low-density amorphous InGaZnO4 (5.24 g/cm³), In atom (neighbours O at 2.09, 2.10 and 2.15 Å; H at 1.75 Å; nearest metal Ga at 3.05 Å; 1.75 Å from the defect) at an O vacancy holding one H (charge 0; as H on metal; the missing O was bonded to 2 In and 2 Zn; nearest metals In at 2.1 Å, Zn at 2.4 Å, In at 2.4 Å, Zn at 2.6 Å and Ga at 4.1 Å) / HSE06 on r2SCAN geometries (remark: a learned potential made the glass; this form is never the stable one in HSE06) / local s spin magnetization inside the PAW sphere 0.030 electrons / spin-up minus spin-down p occupancy of the atom's PAW sphere 0.018 electrons / d component of the site-projected spin magnetisation (PAW sphere) 0.001 electrons
gaseous InCl(NH2)2, name: diamidochloroindium / binary-encounter-Bethe (BEB) theory on Hartree-Fock orbitals with an ωB97M-V threshold (remark: not checked against measurements) / maximum total EI cross section 11.9 Å² / E(σ_max) for electron-impact ionization 78 eV
an isolated pair of neutral F and Hf atoms, lowest electronic state found / scalar-relativistic r2SCAN / energy of the HOMO with the atoms 0.2 Å apart -3.17 eV / energy of the HOMO with the atoms 0.25 Å apart -3.10 eV / energy of the HOMO with the atoms 0.3 Å apart -3.17 eV / energy of the HOMO with the atoms 0.35 Å apart -3.99 eV / energy of the HOMO with the atoms 0.4 Å apart -4.20 eV / energy of the HOMO with the atoms 0.45 Å apart -5.07 eV
out-of-plane pair of neighboring O_Se substitutions in unsupported monolayer 2H-WSe2 / rev-vdW-DF2 (remark: not checked against measurements) / zero-charge defect formation energy, reservoirs O2 gas and elemental solid Se -3.86 eV
orthorhombic (Pca2_1) Hf0.5Zr0.5O2(001) ferroelectric capacitor with C-terminated TiC(111) electrodes at zero bias, 8 cation planes thick, ordered alloy, rock-salt TiC strained to fit the film, single domain, polarization counted from cubic fluorite, planes counted from the interface that the polarization points away from / r2SCAN+rVV10 (remark: not checked against measurements; an electrode reconstructed; an interface reacted) / mean Bader charge per cation in cation plane 7 2.66 e / mean Bader charge per cation in cation plane 8 2.50 e
α-cristobalite SiO2(101) with 4.9 single silanols per nm², reaction O-SiMe3* + MoO2Cl2 → O-MoO2Cl* + SiMe3Cl (inhibitor's displacement; following O-H* + SiMe3(NMe2) → O-SiMe3* + HNMe2; the grafted Si is bonded to one O of the surface), 1.63 nm² cell / transition-state theory on HSE06-D3(BJ)//r2SCAN+rVV10 (remark: not checked against measurements) / log10 of the reaction rate per free site in s⁻¹ from the gas at 1 Torr and 100 °C -20.8 / log10 of the reaction rate per free site in s⁻¹ from the gas at 1 Torr and 200 °C -16.7 / log10 of the reaction rate per free site in s⁻¹ from the gas at 1 Torr and 300 °C -14.0 / log10 of the reaction rate per free site in s⁻¹ from the gas at 1 Torr and 400 °C -12.0 / lg(k/s⁻¹), adsorbed state → TS, at 100 °C -18.0 / lg(k/s⁻¹), adsorbed state → TS, at 200 °C -11.9
the reaction AlH(N(CH3)2)* → AlH* + N(CH3)2* on Al/Co-terminated CoAl(110) / RPBE//rev-vdW-DF2 (remark: this method puts whole depositions too far uphill) / ΔE_rxn (species adsorbed separately) 1.28 eV
5-layer stack of BN in Ab Bc Ca Ac Cb stacking, stacking notation starts at the bottom, capitals mark anions / LDA (remark: not checked against measurements; the LDA lacks long-range dispersion) / binding energy per interface between layers 10.22 meV Å⁻²
AlH(N(CH3)3) on Ir(111) / optB88-vdW//rev-vdW-DF2 (remark: the same calculation in rev-vdW-DF2 missed its lab check; a bond is so stretched that an adsorbate may be little more than its pieces) / formation energy relative to Al(s), CH4(g), NH3(g) and H2(g) -1.07 eV
Mo/Al(111) (single adatom, B step, triangular microfacet) / RPBE (remark: the same calculation in r2SCAN+rVV10 missed its lab check on metal adatoms; the adatom is metastable, as it's lower once it enters or rearranges the surface; functionals disagree on its spin) / adatom adsorption energy at the lower step edge, referenced to the isolated atom (negative if bound) -4.037 eV
amorphous In-Ga oxide (In:Ga = 1:1), In atom (bonded to 6 O at 2.07 to 2.27 Å), defect-free, quenched sample 2 / LAK on r2SCAN geometries (remark: such values missed their lab check, which had only other elements; a learned potential made the glass) / C_Q(¹¹⁵In) -194 MHz
wurtzite GaN with Sc on 16.7% of the cation sites, stress-free, one quasi-random Ga40Sc8N48 cell / r2SCAN+rVV10 / volume per cation site 23.54 Å3 / ratio of lattice constants c/a 1.606 / mean dimensionless internal parameter, u 0.3805
antiparallel-stacked HfS2 bilayer (interlayer sliding, AbC AcB → AbC BaC), 8 GPa pressure applied perpendicular to the layers, first letter is the lowest site, anion sites in capitals / LDA (remark: not checked against measurements) / single-layer 2D elastic constant C11 86.6 N/m / single-layer 2D elastic constant C12 15.0 N/m
CH3C(CH3)O adsorbed on N/Ti-terminated TiN(100) / detailed balance with unit sticking on rev-vdW-DF2 (remark: this method missed its lab check on binding energies) / log10 of the thermal desorption rate constant k_des in s⁻¹ at 200 °C 8.7 / log10 of the thermal desorption rate constant k_des in s⁻¹ at 300 °C 10.4 / log10 of the thermal desorption rate constant k_des in s⁻¹ at 400 °C 11.5
N on O's site in amorphous Ga-Zn oxide (Ga:Zn = 1:2), at an O site originally bonded to Ga at 1.86 Å, Ga at 1.87 Å, Zn at 2.00 Å / HSE06 (remark: a learned potential made the glass; not checked against measurements, and a related check on crystals missed; one site in one model) / reaction energy for filling the oxygen vacancy with ½N2 (charge state 0 → -1, Fermi level at the CBM, negative if favorable) -0.50 eV / reaction energy for filling the oxygen vacancy with ½N2 (charge state +2 → -1, Fermi level at the CBM, negative if favorable) -1.21 eV
C diffusion in bulk fcc Rh / PBEsol (remark: the same calculation in r2SCAN missed its lab check) / energy of substitutional C above the most favourable C configuration there 1.56 eV / energy of C in the interstitial position above its ground-state configuration there 0.00 eV
molybdenum (Mo) (space group Im-3m, #229), (6 5 -1) facet, off-cut from (110), not reconstructed / RPBE on rescaled PBEsol geometries (remark: not checked against measurements) / surface formation energy 2.77 J m-2
gaseous Mo(PF3), name: (trifluorophosphine)molybdenum / ωB97M-V//ωB97X-D3(BJ) (remark: a ground state's spin is unsure) / positive-ion energy change on relaxing from the neutral's geometry -0.68 eV
a free-standing (001) film of 4 cation layers cut from monoclinic (P21/c) Hf0.5Zr0.5O2, Hf and Zr in alternate planes, with 2 H2O taken up on each face per 27 Å² cell / r2SCAN+rVV10 (remark: not checked against measurements; sensitive to the arrangement of H) / average bond length in cation layer 1 from the surface with the higher vacuum level 2.139 angstrom / average bond length in cation layer 2 from the surface with the higher vacuum level 2.131 angstrom / average bond length in cation layer 3 from the surface with the higher vacuum level 2.131 angstrom / average bond length in cation layer 4 from the surface with the higher vacuum level 2.139 angstrom
substitutional C on one Si site 0.4 Å below the Si-terminated NbSi2(10-12) surface, C does not stay on-site when relaxed / RPBE on rescaled rev-vdW-DF2 geometries (remark: the same calculation in rev-vdW-DF2 missed its lab check on pure metals) / substitutional defect formation energy (μ_C from gaseous CH4 minus 2 H2, μ_Si from bulk solid Si) 3.19 eV / solute segregation energy (zero at the corresponding site 4.1 Å deep, negative where this site is more stable) -1.44 eV
RuF4* → RuF3* + F* on the Al-terminated RuAl(100) surface / harmonic transition-state theory on optB88-vdW//rev-vdW-DF2 (remark: the same calculation in rev-vdW-DF2 missed its lab check on barriers; further bonds break past the saddle) / 200 °C forward rate constant, log10(k/s⁻¹) 7.3 / 300 °C forward rate constant, log10(k/s⁻¹) 8.4 / 400 °C forward rate constant, log10(k/s⁻¹) 9.2 / lg(k_rev/s⁻¹) at 300 °C, site-normalised, unit coverages 8.9
amorphous HfAl2O5, one He atom, at one cell's bottleneck, in a ring of 2 Al, 3 Hf and 5 O atoms, centred 1.63 Å from the nearest atom of the undisturbed glass, closest contact He to O 1.99 Å / transition-state theory on r2SCAN+rVV10 (remark: not checked against measurements; a learned potential made the glass; uncertain by an order of magnitude or more; a real film may be far more permeable) / decimal logarithm of the permeability P (mol m⁻¹ s⁻¹ Pa⁻¹) of that simulation cell in the dilute-gas limit at 25 °C -41.6 / decimal logarithm of the permeability P (mol m⁻¹ s⁻¹ Pa⁻¹) of that simulation cell in the dilute-gas limit at 200 °C -31.2 / decimal logarithm of the permeability P (mol m⁻¹ s⁻¹ Pa⁻¹) of that simulation cell in the dilute-gas limit at 400 °C -26.0
cubic diamond (carbon), Al_C, charge +1, spin 1, about C3v symmetry, nucleus: C with 4 C at 1.50 to 1.56 Å, 1.5 Å from the atom with the most spin, mean of 6 alike / r2SCAN on HSE06 geometries (remark: probably depends on the cell's size) / N↑ − N↓ in the atom's Voronoi cell 0.020 electrons
wurtzite Ga0.75Sc0.25N with 16.7% In on the cation sublattice, zero external stress, random alloy modelled by one Ga28Sc12In8N48 SQS / r²SCAN (remark: not checked against measurements) / longitudinal bulk acoustic wave velocity along the c axis, open circuit 6.93 km s⁻¹
the gas-phase dissociative ionization e⁻ + Sn(GeH3)Cl3 → Sn(GeH3)Cl2⁺ + Cl + 2 e⁻ / PBE0-D3(BJ)//ωB97X-D3(BJ) (remark: not checked against measurements) / thermodynamic threshold energy at 0 K 11.16 eV
clean TiN(100) vs. a-SiO2 with 4.1 OH/nm², initial uptake of RuO4 after the inhibitor isopropanol (100 Pa; a full layer wherever it stays), P_prec = 10 Pa / transition-state theory on r2SCAN+rVV10 (no better than guessing on published processes) (remark: this method missed its lab check on sticking probabilities; first steps on ideal surfaces, not a film's selectivity; one patch of a glass that a learned potential made; the limits are for a further step that takes 1 s or no time; the slab has a lower form; this approach missed its lab check on selectivity; uptake on SiO2 is rough; uptake on TiN(100) is rough) / lower-bound estimate of the decadic logarithm of the uptake-rate ratio of TiN(100) to SiO2 at 150 °C 11.3 / lower-bound estimate of the decadic logarithm of the uptake-rate ratio of TiN(100) to SiO2 at 250 °C 10.0 / lower-bound estimate of the decadic logarithm of the uptake-rate ratio of TiN(100) to SiO2 at 350 °C 9.1 / upper limit of lg(R_TiN(100)/R_SiO2) at T = 150 °C 23.4 / upper limit of lg(R_TiN(100)/R_SiO2) at T = 250 °C 22.0 / upper limit of lg(R_TiN(100)/R_SiO2) at T = 350 °C 21.1
gas-phase reaction CH2CHCHCCH2 → CH2CHCHCCH + H / optB88-vdW//PBE0-D3(BJ) / reaction enthalpy at 298 K 347.1 kJ mol⁻¹
the gas-phase dissociative ionization e⁻ + ZnHI → ZnI + H⁺ + 2 e⁻ / PBE0-D3(BJ)//ωB97X-D3(BJ) (remark: not checked against measurements) / thermodynamic threshold energy at 0 K 16.73 eV
LuGe2 (lutetium germanide) (space group Cmcm, #63) / RPBE + Boltzmann transport (remark: the same calculation in r2SCAN missed its lab check) / electron mean free path λ along a at 295 K, from the ρλ product and the phonon-limited resistivity 5.49 nm / b-axis electron mean free path at 295 K, ρλ/ρph 5.36 nm / phonon-limited electron mean free path at 295 K along the c axis, calculated as ρλ divided by the phonon-limited resistivity 5.75 nm / a-axis electron mean free path at 295 K (current-weighted average) 5.83 nm / current-weighted electron MFP along b at 295 K 5.71 nm / current-weighted electron mean free path along the c axis at 295 K 6.02 nm
bare monoclinic HfO2(-111), ordered monolayer of the phosphonic acid C12H27O3P (R-PO(OH)2 → RPO3H* + H*, R = dodecyl, H* on a surface anion) / optB88-vdW on rev-vdW-DF2 geometries (remark: this kind of calculation missed its lab check; at one density or more, a proton has passed between the heads, so the equation gives their average form; at one density or more, protons moved, so the layer isn't quite the equation's product) / packing density with the lower energy per molecule (2.29 vs. 4.58) 2.29 molecules/nm²
gas-phase dissociative ionization e⁻ + InCl3(thf) → InCl3⁺ + THF + 2 e⁻, thf: tetrahydrofuran / r2SCAN-D4//ωB97X-D3(BJ) (remark: not checked against measurements) / thermodynamic threshold energy at 0 K 11.94 eV
silicon (Si), Cu_Si, charge 0, spin 1/2, about Cs symmetry, nucleus: Cu with 4 Si at 2.28 to 2.37 Å, part of the defect, 2.37 Å from the atom with the most spin / DD-PBE0 on HSE06 geometries (remark: transition-metal guests' couplings missed their lab check; not the lowest state that a search found; not HSE06's ground state; may be spin-contaminated; sensitive to the k-mesh; much of the isotropic part may be the PAW potential's error; rough, as it's sensitive to the k-mesh; the orbital term is left out, and may be large) / Fermi contact contribution to the ⁶³Cu hyperfine coupling -51.9 MHz